{"formula": "CuNCO", "sg": "No. 11", "xc": "rev-vdW-DF2", "E_form [eV/atom]": -0.36}
{"formula": "C8H8O2Te2", "sg": "No. 2", "xc": "HSE06+D3", "calculated smallest direct gap [eV]": 1.281}
{"formula": "CoAu2AgIn2", "sg": "R3m", "xc": "PBEsol", "remark": "doubtful: it relaxed to a cell whose proportions differ from the given one's by over 8%", "total magnetic moment per atom [μ_B/atom]": 0.27}
{"formula": "AlBN2", "sg": "No. 25", "case": "at 8 GPa", "xc": "LDA", "calculated smallest direct gap [eV]": 2.883}
{"formula": "MgPb3Sn2S6", "sg": "No. 156", "xc": "PBEsol", "lowest zone-centre optic mode frequency (negative when imaginary) [cm-1]": 30.78}
{"formula": "manganese distannide", "sg": "No. 139", "xc": "LDA", "remark": "not the ground state", "total magnetic moment per atom [μ_B/atom]": 1.05}
{"formula": "C3H3N7S3", "sg": "No. 2", "xc": "HSE06+D3(BJ)", "remark": "doubtful", "hole effective mass (harmonic mean over directions) [m_e]": 4.630}
{"formula": "Nb2Se", "sg": "No. 129", "case": "ε_biax = +2% in the (001) plane, all other strains zero", "xc": "r2SCAN+D3(BJ)", "mean nearest-neighbor separation [Å]": 2.722, "minimum first-shell distance around Nb [Å]": 2.688, "maximum first-shell bond length around niobium [Å]": 3.450}
{"formula": "ZrPtGe", "sg": "No. 62", "case": "(001) in-plane biaxial strain of -1%", "xc": "TASK", "near-Fermi-level density of states (DOS, window half-width ≈ 0.4 eV) [states/eV per atom]": 0.194}
{"formula": "Ag4CuNiSn2", "sg": "Pm", "case": "+0.5% uniaxial strain along [100]", "xc": "PET-OMat-S (machine-learned potential)", "E_strain [meV per atom]": 0.049, "uniaxial stress (+ tensile, − compressive) [GPa]": 0.168}
{"formula": "HgTe", "sg": "P3221", "observed": "HgTe (phase not stated): electron mass 0.03 m_e (bulk, approximate value)", "xc": "TASK", "effective mass of electrons [m_e]": 0.30}
{"formula": "Pb3Sn2Se2Te3", "sg": "No. 12", "xc": "PBEsol", "remark": "without LO-TO splitting", "highest Γ-point phonon frequency [cm-1]": 124}
{"formula": "C12H12Cl4N2Ni", "sg": "No. 2", "xc": "rVV10", "G_Hill [GPa]": 6.40, "Hill-averaged Young's modulus [GPa]": 17.41, "isotropic Poisson ratio (VRH)": 0.361}
{"formula": "CuVF6", "sg": "R-3", "case": "on the lattice of CrVF6", "xc": "PBEsol", "total magnetic moment per atom [μ_B/atom]": 0.00}
{"formula": "CuAsN2", "sg": "No. 122", "xc": "PET-OMAD-S (machine-learned potential)", "atomic volume [Å^3/atom]": 11.2}
{"formula": "MgCd5Se6", "sg": "P-62m", "xc": "HSE06", "E_form [eV/atom]": -0.76}